Calculated properties

formula & symmetry & case & theory & remark & defect formation enthalpy ΔH$_{f}$ [eV] \\
\hline
Mg1 S1 Se3 Zn3 & #156 & neutral Li interstitial ($\mathrm{Li_{i}}$), relative to the pure elements, supercell of 32 atoms & SCAN+rVV10 & doubtful: it includes the strain energy of another functional's geometry & 0.71 \\
Al1 Ga3 Se4 & #186 & neutral Se vacancy (VSe) (site 4 of 4), relative to the pure elements, supercell of 48 atoms & mBEEF & doubtful: it includes the strain energy of another functional's geometry & 2.88 \\